First-principles data

r²SCAN gives La2Cu3Al (P63/mmc, #194) a real relative permittivity (n² − k²) at 633 nm of -7.0 and an ε″(633 nm) of 27.

r²SCAN predicts that BaCu6Ge2 (P4/mmm, #123) has a real relative permittivity (n² − k²) at 633 nm of -8.8 and an ε″(633 nm) of 14.

r²SCAN gives CaCuP (I41md, #109) a real relative permittivity (n² − k²) at 633 nm of 15 and an ε″(633 nm) of 18.

r²SCAN gives BaMg5In7 (Imm2, #44) a real relative permittivity (n² − k²) at 633 nm of -18 and an ε″(633 nm) of 28.

r²SCAN gives Nb2Rh3Pt (Cmmm, #65) a real relative permittivity (n² − k²) at 633 nm of 3.0 and an ε″(633 nm) of 40.

r2SCAN+rVV10 predicts that La4SbS3 (Pmmm, #47) has a real relative permittivity (n² − k²) at 633 nm of 1.9 and an ε″(633 nm) of 3.1.

r²SCAN gives Ba2Ru2Ge2C (C2/m) a real relative permittivity (n² − k²) at 633 nm of 4.4 and an ε″(633 nm) of 12.

r²SCAN gives Mg2Fe3Ge (P63/mmc) a real relative permittivity (n² − k²) at 633 nm of 4.3 and an ε″(633 nm) of 26.